At the r2SCAN+rVV10 level, a neutral Pd vacancy (site 4 of 4) in Pd4Te5S3 [P3m1] (36-atom cell) shows an average displacement of first-nearest-neighbor atoms away from the defect site of 0.272 angstrom and a largest atomic shift in the host crystal of 0.608 angstrom.
At the PBEsol level, a N substitutional on Se in a sheet of SbSeCl (1/10 substitution) (remark: doubtful) shows a total spin magnetic moment of the cell of 0.379 μ_B and a largest atomic spin magnetic moment of 0.031 μ_B.
According to HSE06, Ta4Zr3C7 [No. 8] has an electronic DOS in a window of about ±0.4 eV centered on the Fermi energy of 0.218 states/eV per atom.
At the r²SCAN level, a neutral Se vacancy in ordered ScSe0.25S0.75 [No. 221] (32 atoms/cell) shows an average displacement of first-nearest-neighbor atoms away from the defect site of -0.113 angstrom and a largest atomic shift in the host crystal of 0.113 angstrom.
At the HSE06 level, a neutral P vacancy (site 1 of 8) in ordered Ga0.875Al0.125P [No. 8] (32 atoms/cell) shows a calculated widest gap in the density of states around E_F of 0.395 eV and a calculated occupied-unoccupied gap of 0.000 eV.
At the PBEsol level, a (100)-oriented AlInO3 surface [No. 62] (7.9 Å thin film) shows a surface formation energy of 1.53 J/m².
At the r2SCAN+D3(BJ) level, the (11-20) surface of delafossite ScAgO2 [R-3m] (6.4 Å film) shows a calculated lowest direct band-gap energy E_dir of 2.746 eV.
According to PBEsol+SOC, Zn substituting for Fe in Mo2FeB2 [P4/mbm] (1 in 6) has an electronic DOS in a window of about ±0.4 eV centered on the Fermi energy of 0.562 states/eV per atom, a total spin magnetic moment of the cell of 8.596 μ_B, a largest atomic spin magnetic moment of 1.656 μ_B and a highest atom-resolved orbital moment m_L in absolute value of 0.051 μ_B.